First-principles data

At the r2SCAN+rVV10 level, an isolated slab of 6 cation layers cleaved from bulk rutile GeO2 (P42/mnm) along the (110) plane (2×1 cell, bare, doped with 2 Y for Ge and 1 O vacancy per 36 Å² cell, dopants in the middle layers) (remark: not checked against measurements) shows a solution energy (taking up bixbyite Y2O3 and giving off rutile GeO2) of 1.415 eV per Y and a magnitude of the change on doping in the vacuum-level step of 0.45 eV.
At the LDA on r2SCAN+rVV10 geometries level, an unsupported 6-cation-layer ZrO2 (-111) slab cleaved from the monoclinic P21/c phase (with 2 H2O taken up on each face, doped with 2 Y for Zr and 1 O vacancy per 44 Å² cell, dopants in the middle layers) (remark: not checked against measurements) shows a solution energy (taking up bixbyite Y2O3 and giving off monoclinic ZrO2) of 0.601 eV per Y.